First-principles data

r²SCAN predicts that KGd2CuS4 in Cmcm has a rms displacement at 298 K (K, a) of 0.116 Å, a rms displacement at 298 K (K, b) of 0.117 Å, a rms displacement at 298 K (K, c) of 0.165 Å, a rms displacement at 298 K (Gd, a) of 0.078 Å, a rms displacement at 298 K (Gd, b) of 0.088 Å and a rms displacement at 298 K (Gd, c) of 0.086 Å.